Simulation summary

amorphous InGaZnO4 (cooled at 3 K/ps), O atom (bonded to 1 In and 2 Ga; 2.68 Å from the defect) at an O vacancy holding one H (charge +1; as H on metal; the missing O was bonded to 1 In, 1 Ga and 2 Zn; nearest metals Zn at 1.7 Å, Zn at 1.8 Å, Ga at 2.1 Å, In at 3.0 Å and Zn at 3.2 Å) | r2SCAN meta-GGA (remark: not checked against measurements; a learned potential made the glass; includes a lasting rearrangement of the glass; without the cell's charged background, about 0.2 eV higher per unit of positive charge; with the core hole its sign may differ) | initial-state O 1s core-level shift (CLS) from the mean O binding energy in the defect-free film: 0.17 eV | initial-state O 1s core-level shift (CLS) from the same atom's binding energy in the pristine structure: -0.09 eV